compound & symmetry & functional & remark & net magnetic moment [μB per atom] \\
\hline
D019 TiCo3 & P6_3/mmc, #194 & DFT-r2SCAN & doubtful & 0.80 \\